Simulation summary

Calculations on rhombohedral Al2 S1 Se1 (R3m, #160) (on the lattice of In2SeS) with PBEsol yield a mean distance to the nearest neighbour of 2.627 Å and a mean distance from the Al site to its 6 nearest neighbours of 2.957 Å.

Calculations on tetragonal Ir1 Nb1 (P4/mmm, #123) (+1.6% biaxial strain in the (110) plane, other dimensions held) with r2SCAN yield a mean distance to the nearest neighbour of 2.821 Å, a shortest distance from Nb to its first shell of neighbours of 2.821 Å and a longest distance from Nb to its first shell of neighbours of 2.884 Å.

With r2SCAN, we obtain for In3Li (Pm-3m) (on the lattice of In3Ga) a mean distance to the nearest neighbour of 3.243 Å and a mean distance from the Li site to its 12 nearest neighbours of 3.243 Å.

Calculations on NaBiS2 (R-3m) (on the lattice of CuBiS2) with r2SCAN yield a mean distance to the nearest neighbour of 2.422 Å and a mean distance from the Na site to its 2 nearest neighbours of 2.321 Å.

With HSE06, we obtain for tetragonal As1 B5 N2 P2 (I-4m2, #119) (-3% uniaxial strain along [001], other dimensions held) a mean distance to the nearest neighbour of 1.776 Å, a shortest distance from As to its first shell of neighbours of 1.953 Å and a longest distance from As to its first shell of neighbours of 1.953 Å.

With r2SCAN, we obtain for tetragonal SrHfO3 (I4/mcm) (+3% biaxial strain in the (001) plane, other dimensions held) a mean distance to the nearest neighbour of 2.218 Å, a shortest distance from Hf to its first shell of neighbours of 2.074 Å and a longest distance from Hf to its first shell of neighbours of 2.124 Å.

With r2SCAN, we obtain for orthorhombic perovskite BaTiO3 (+2.25% shear strain between [100] and [001]) a mean distance to the nearest neighbour of 2.048 Å, a shortest distance from Ba to its first shell of neighbours of 2.769 Å and a longest distance from Ba to its first shell of neighbours of 2.981 Å.

Calculations on tetragonal Ag1 As1 Cu1 O4 (I-4, #82) (+3% shear strain between [100] and [001]) with r2SCAN yield a mean distance to the nearest neighbour of 1.829 Å and a longest distance from O to its first shell of neighbours of 1.701 Å.